DFT results

Task: estimate the HSEsol result for tetragonal MgYSn2 (No. 123).
Answer: elastic modulus C44 27.61 GPa, Poisson's ratio ν_H in the Hill approximation 0.322, polycrystalline longitudinal elastic wave velocity v_l 4.015 km/s, transverse sound velocity v_t of the polycrystalline aggregate 2.059 km/s and Debye temperature from elastic constants 238.6 K

Q: What does PET-MAD-S 1.6 (machine-learned potential) give for rhombohedral Ga3Al4P6Bi (No. 160)?
A: The elastic modulus C44 is 36.52 GPa, the Poisson's ratio ν_H in the Hill approximation is 0.266, the polycrystalline longitudinal elastic wave velocity v_l is 5.712 km/s, the transverse sound velocity v_t of the polycrystalline aggregate is 3.224 km/s and the Debye temperature from elastic constants is 382.3 K.

Q: What does PET-OMat-S (machine-learned potential) give for InSiCN (P3m1)?
A: The elastic modulus C44 is 90.86 GPa, the Poisson's ratio ν_H in the Hill approximation is 0.223, the empirically estimated Vickers hardness is 16.06 GPa, the polycrystalline longitudinal elastic wave velocity v_l is 7.401 km/s, the transverse sound velocity v_t of the polycrystalline aggregate is 4.419 km/s and the Debye temperature from elastic constants is 621.2 K.

Q: What does PBEsol give for trigonal Mg2MnHgTe4 (No. 156) (remark: not the ground state)?
A: The elastic modulus C44 is 9.68 GPa, the largest local spin magnetic moment μ_spin is 4.387 μ_B, the Poisson's ratio ν_H in the Hill approximation is 0.367, the polycrystalline longitudinal elastic wave velocity v_l is 3.259 km/s, the transverse sound velocity v_t of the polycrystalline aggregate is 1.496 km/s and the Debye temperature from elastic constants is 156.7 K.